Computed values

1. aqueous cleavage of the Si-O bond of the silicon oxynitride cluster model Si(NH2)(OH)2-OSiH3 by HF2⁻ with NH4⁺, 3 further explicit waters, etchant at 1 mol/L, its parts already together, associative path: LC-ωPBE-D3(BJ)/SMD//B3LYP-D4 (remark: this method missed its lab check) Gibbs energy of the product complex relative to the separated reactants (25 °C) -20.5 kJ/mol
2. gas-phase oxidative addition Rh(acac)(cod) + N2H4 → Rh(acac)(NH2)2(cod), acac: acetylacetonate, cod: 1,5-cyclooctadiene: transition-state theory with Eckart tunneling on ωB97M-V//ωB97X-D3(BJ) (remark: this method missed its lab check on rates; spin-contaminated; may be far slower at low pressure) log10 of the reaction probability per collision (100 °C, high-pressure limit) -35.3, log10 of the reaction probability per collision (200 °C, high-pressure limit) -29.0, log10 of the reaction probability per collision (300 °C, high-pressure limit) -24.8, log10 of the reaction probability per collision (400 °C, high-pressure limit) -21.9
3. hydroxylated m-HfO2(-111) with terminal and bridging OH coverages of 2.3 and 2.3 nm⁻², Br atom (bonded to Br, and to Hf of the surface) of intact adsorbed Br2, coverage 0.76 per nm²: r2SCAN ΔSCF on r2SCAN+rVV10 geometries (remark: not checked against measurements; less sure, as electrons probably drifted into a level that the hole pulls down) core-level Br 3d5/2 binding-energy shift (relative to Br bonded to Br in gaseous Br2) -2.00 eV, final-state (screening) part of the Br 3d5/2 shift (relative to Br bonded to Br in gaseous Br2) -1.84 eV
4. non-crystalline In–Ga–Zn oxide with [In]:[Ga]:[Zn] = 3:2:1, In atom (bonded to 6 O; 3.85 Å from the defect) at an O vacancy holding two H (charge 0; as two H on metals; the missing O was bonded to 3 In and 1 Ga; nearest metals In at 2.1 Å, Ga at 2.2 Å, In at 2.4 Å, In at 2.4 Å and Ga at 3.7 Å): DFT-r2SCAN (remark: such values missed their lab check, which had only other elements; a learned potential made the glass) quadrupole coupling C_Q of ¹¹⁵In -296 MHz, field-gradient asymmetry η 0.67
5. MoN (Pnma), Cl trapped at a vacancy of Mo: RPBE on rescaled r2SCAN geometries (remark: not checked against measurements; the small cell strains the interstitial, raising its energy) log10 of the vacancies per host atom needed to trap half of the Cl (100 °C) -26.3, log10 of the vacancies per host atom needed to trap half of the Cl (400 °C) -14.8, log10 of the vacancies per host atom needed to trap half of the Cl (800 °C) -9.4
6. decomposition of surface-bound CH3CH2I to surface-bound C2H5 and I on Rh(111) already carrying 5.0 I adatoms per nm², 1.01 nm² cell: harmonic transition-state theory on r2SCAN+rVV10//rev-vdW-DF2 (remark: the same calculation in rev-vdW-DF2 missed its lab check on clean surfaces' barriers; any barrier to entering the layer is left out; the slab's lower magnetic state isn't used) log10 of the reaction probability per collision from the gas (300 °C, if the layer doesn't block it) -3.8
7. 4-atom Fe cluster on the Ta(110) surface, lowest flat-lying form: r2SCAN+rVV10 shortest Fe-Fe distance within the cluster 2.56 Å, shortest distance to a surface Ta atom 2.43 Å, net Bader charge on the cluster -1.11 e, net Hirshfeld spin moment on the cluster 11.2 μB, adhesion energy against the free cluster frozen in this shape (positive if bound) 12.09 eV
8. InF3(01-12) surface, reaction In(NMe3)* + 3 F* → In vacancy + InF3(NMe3)(g) at a top In atom (originally bonded to 6 F), 1.17 nm² cell: HSE06-D3(BJ)//r2SCAN+rVV10 (remark: not checked against measurements; a state may be metastable) desorption energy of the etch product 4.34 eV
9. luzonite Ga3AlAs4, Ag_Ga, an ordered alloy: DFT-HSE06 distance from the Ag atom to its nearest neighbour, As (charge -1) 2.52 Å, displacement of the Ag atom from the lattice site (charge -1) 0.02 Å
10. reaction CH3CH2I* → C2H5* + I* on Mo(110) with 1.1 toluene per nm² preadsorbed, 1.75 nm² cell: RPBE//rev-vdW-DF2 (remark: not checked against measurements) reaction energy (each species adsorbed separately) -1.70 eV
11. amorphous In-Zn-O with In:Zn = 1:1, O atom (bonded to 2 In and 2 Zn; 2.71 Å from the defect) at interstitial H (charge -1; as H on metal; nearest metals Zn at 1.6 Å, Zn at 1.6 Å, In at 2.9 Å, In at 2.9 Å and In at 3.2 Å): DFT-r2SCAN (remark: not checked against measurements; a learned potential made the glass; usually not the lowest form at this charge; includes a lasting rearrangement of the glass; without the cell's charged background, about 0.2 eV higher per unit of positive charge; with the core hole its sign may differ) initial-state O 1s binding-energy shift (relative to its element's mean in the defect-free film) -0.41 eV, initial-state O 1s binding-energy shift (relative to the same atom without the defect) -0.29 eV
12. polar orthorhombic (Pca21) Hf0.25Zr0.75O2 with Ca on 3.12% of the cation sites and compensating vacancies on 1.56% of the O sites, stress-free, one quasi-random Zr24Hf7CaO63 cell, uniform polarization reversal with oxygen crossing the cation planes, through Pbcm: DFT (LDA) (remark: the same calculation in r2SCAN+rVV10 missed its lab check; real films switch at far lower fields) intrinsic coercive field from the path's steepest slope (forward) 16.1 MV/cm, intrinsic coercive field from the path's steepest slope (backward) 16.2 MV/cm
13. 6-atom Ir cluster on CH3-covered Si(111) with full coverage of one CH3 on each top-layer Si atom, lowest form found, unreacted with the surface: r2SCAN+rVV10 (remark: this method missed its lab check; may include a change of the surface itself; an atom lies within the surface; a much lower form counts as reacted only by a slightly stretched bond; includes the cost of raising sunken adatoms to the surface; a larger cell may hold a lower, longer shape; rests on an intact structure that is metastable against reacting with the surface) energy to detach one atom as an isolated adatom -0.07 eV
14. rutile SnO2, La_Sn, charge -1, no free-carrier scattering, 1e20 defects/cm³, averaged over directions: r2SCAN + T-matrix and Boltzmann transport (remark: this method missed its lab check on dopants that give free carriers; the defect's scattering is probably a little low) lattice thermal conductivity at 200 K 42.4 W/(m K), lattice thermal conductivity at 400 K 23.5 W/(m K), lattice thermal conductivity at 600 K 16.4 W/(m K)
15. non-crystalline In–Ga–Zn oxide with [In]:[Ga]:[Zn] = 4:1:1, Ga atom (bonded to 4 O at 1.80 to 1.87 Å), defect-free, quenched sample 6: DFT-r2SCAN (remark: such values missed their lab check; a learned potential made the glass) quadrupole coupling C_Q of ⁷¹Ga -16.4 MHz, field-gradient asymmetry η 0.86
16. gaseous ZnMe2(py), name: dimethyl(pyridine)zinc: G0W0@ωB97X-D3(BJ)//ωB97X-D3(BJ) (remark: not checked against measurements) binding energy of occupied level 14 (counted from the highest, with levels of like energy grouped) 15.2 eV, binding energy of occupied level 15 (counted from the highest, with levels of like energy grouped) 15.5 eV, binding energy of occupied level 16 (counted from the highest, with levels of like energy grouped) 15.5 eV, binding energy of occupied level 17 (counted from the highest, with levels of like energy grouped) 16.7 eV, binding energy of occupied level 18 (counted from the highest, with levels of like energy grouped) 16.8 eV, binding energy of occupied level 19 (counted from the highest, with levels of like energy grouped) 18.3 eV